Formula & Symmetry & System & Method & Result \\
\hline
TaSbO5 & Pm & - & r²SCAN & CBM effective mass 0.47 m_0 \\
trigonal Pb5C3Ge2 & P3m1, #156 & - & WC & electronic DOS in a window of about ±0.2 eV centered on the Fermi energy 0.293 states/eV per atom \\
rhombohedral GeBiTe2 & R-3m, #166 & P2/m site ordering, fraction of unlike pairs = 50% & PBEsol & calculated energy gap 0.00 eV \\
hexagonal TaW4CN4 & P-6m2, #187 & - & PBEsol & electronic DOS in a window of about ±0.2 eV centered on the Fermi energy 0.376 states/eV per atom \\